We ran r2SCAN on AgAuNi6In2 (space group Cm) (remark: doubtful: it includes the strain energy of another functional's geometry) and found that its energy of mixing from AgNi3In and AuNi3In in the P-1 structure is -1.324 meV/atom.